Calculated properties

According to PBEsol, Sn5SiGe2 (Cm, #8) has a ΔH_mix relative to Si3Ge (C2/m) and Sn3Ge (C2/m) of 25.61 meV per atom.